freestanding ZrO2 membrane with (111) faces and 6 cation layers, derived from the monoclinic P21/c polymorph, clean surfaces, 1 substitutional Ge for Zr in a 49 Å² lateral cell, dopants in the outermost cation layer
functional: LDA on r²SCAN+rVV10 geometries
remark: not checked against measurements; includes a lasting rearrangement of the host
solution energy (rutile GeO2 consumed, monoclinic ZrO2 formed): 0.340 eV per Ge
change in E_vac(dopant side) − E_vac(far side) due to doping: 0.38 eV